compound & case & method & remark & lower bound on log10(r$_{uptake}$ on Ru(0001) / r$_{uptake}$ on Si$_{3}$N$_{4}$) at 150 °C & upper bound of log_10(r_Ru(0001)/r_Si$_{3}$N$_{4}$), r = uptake rate, at 150 °C \\
\hline
bare Ru(0001) vs. amorphous Si$_{3}$N$_{4}$ (4.3 nm⁻² NH$_{2}$, 4.3 nm⁻² NH) & initial uptake of bis(ethylcyclopentadienyl)ruthenium after the inhibitor butylamine (100 Pa; a layer with a one-molecule gap in each cell wherever it stays), 10 Pa precursor partial pressure & transition-state theory on optB88-vdW//r2SCAN+rVV10 (no better than guessing on published processes) & r2SCAN+rVV10 missed its lab check on sticking probabilities; first steps on ideal surfaces, not a film's selectivity; one patch of a glass that a learned potential made; the limits are for a further step that takes 1 s or no time; the slab has a lower form; this approach missed its lab check on selectivity; uptake on Ru(0001) may be too high; uptake on Si3N4 is rough & 0.0 & 20.6 \\